Calculations on the (001) face of RbGe3As3 (Pnma) with DFT-r2SCAN yield a r2SCAN E_ads(H2, molecular) of -0.07 eV.